{"formula": "rock-salt SrS", "sg": "Fm-3m", "xc": "DFT (PBE)", "theoretical VBM–CBM gap [eV]": 2.4, "measured": "band gap 4.3 eV (face-centred cubic)"}
{"formula": "half-Heusler TiPtSn", "sg": "F-43m", "xc": "GW (G0W0 from PBE)", "theoretical VBM–CBM gap [eV]": 1.1}